With HSE06 on r²SCAN geometries, we obtain for a Zn atom (bonded to 4 O; 2.33 Å from the defect) at an O vacancy holding two H (charge +2; as one H on metal and a hydroxyl; the missing O was bonded to 4 Zn; nearest metals Zn at 1.9 Å, Zn at 1.9 Å, Zn at 2.3 Å, Zn at 2.9 Å and Zn at 3.1 Å) in a-GaZnO (Ga:Zn = 1:5) (remark: such values missed their lab check; a learned potential made the glass) a ⁶⁷Zn quadrupolar coupling constant C_Q of 25.1 MHz. Calculations on a Zn atom (bonded to 4 O; 2.33 Å from the defect) at interstitial H (charge -1; as a hydroxyl; nearest metals Zn at 2.3 Å, In at 2.4 Å, Zn at 2.5 Å, Zn at 2.6 Å and In at 3.1 Å) in a-InZnO (In:Zn = 1:2) with HSE06 on r²SCAN geometries (remark: such values missed their lab check; a learned potential made the glass; it may ionize in a larger cell; metals trap two of the electrons, and in HSE06 such forms are almost never as stable as charge +1; includes a lasting rearrangement of the glass) yield a ⁶⁷Zn quadrupolar coupling constant C_Q of -11.9 MHz. With HSE06 on r²SCAN geometries, we obtain for a Zn atom (bonded to 3 O and 1 H; to 4 O without the defect; 1.73 Å from the defect) at an O vacancy with one H 2.1 Å away (charge +1; as H on metal; the missing O was bonded to 3 Ga; the metals nearest to the vacant site are Ga at 1.9 Å, Ga at 2.2 Å, Ga at 2.4 Å, Zn at 2.6 Å and Zn at 2.7 Å) in a-GaZnO (Ga:Zn = 1:2) (remark: such values missed their lab check; a learned potential made the glass) a ⁶⁷Zn quadrupolar coupling constant C_Q of 20.4 MHz. Calculations on a Zn atom (bonded to 4 O; 3.65 Å from the defect) at an O vacancy holding one H (charge -1; as H on metal; the missing O was bonded to 4 Zn; nearest metals Zn at 1.9 Å, Zn at 1.9 Å, Zn at 2.0 Å, Zn at 2.5 Å and In at 3.0 Å) in a-InZnO (In:Zn = 1:5) with r²SCAN (remark: such values missed their lab check; a learned potential made the glass; it may ionize in a larger cell; metals trap two of the electrons, and in HSE06 such forms are almost never as stable as charge +1) yield a ⁶⁷Zn quadrupolar coupling constant C_Q of 15.6 MHz and a η_Q of 0.74. Calculations on a Zn atom (bonded to 4 O at 1.93 to 2.03 Å) in a-GaZnO (Ga:Zn = 1:1) (no defects, quench #6) with r²SCAN (remark: such values missed their lab check; a learned potential made the glass) yield a ⁶⁷Zn quadrupolar coupling constant C_Q of 25.3 MHz and a η_Q of 0.83. Calculations on a Zn atom (bonded to 4 O; 3.74 Å from the defect) at an O vacancy with one H 2.7 Å away (charge -1; as H on metal; the missing O was bonded to 1 In, 1 Ga and 1 Zn; the metals nearest to the vacant site are Ga at 1.6 Å, Zn at 1.7 Å, In at 2.3 Å, Zn at 3.2 Å and Zn at 3.7 Å) in amorphous multicomponent oxide with In, Ga and Zn cations in a mole ratio of 5:1:6 with r²SCAN (remark: such values missed their lab check; a learned potential made the glass; it may ionize in a larger cell; metals trap two of the electrons, and in HSE06 such forms are almost never as stable as charge +1) yield a ⁶⁷Zn quadrupolar coupling constant C_Q of 28.3 MHz and a η_Q of 0.48. Calculations on a Zn atom (bonded to 4 O; 2.72 Å from the defect) at an O vacancy (charge 0; the missing O was bonded to 1 Ga and 3 Zn; nearest metals Ga at 1.6 Å, Zn at 1.7 Å, Zn at 1.8 Å, Zn at 2.7 Å and Zn at 3.0 Å) in amorphous multicomponent oxide with In, Ga and Zn cations in a mole ratio of 1:3:6 with HSE06 on r²SCAN geometries (remark: such values missed their lab check; a learned potential made the glass) yield a ⁶⁷Zn quadrupolar coupling constant C_Q of 27.6 MHz. Calculations on a Zn atom (bonded to 4 O; 4.00 Å from the defect) at an O vacancy (charge +2; the missing O was bonded to 2 In and 1 Zn; nearest metals In at 2.4 Å, In at 2.4 Å, Zn at 2.7 Å, Zn at 3.0 Å and Zn at 3.4 Å) in amorphous In-Zn oxide (In:Zn = 1:3) with HSE06 on r²SCAN geometries (remark: such values missed their lab check; a learned potential made the glass) yield a ⁶⁷Zn quadrupolar coupling constant C_Q of 22.5 MHz.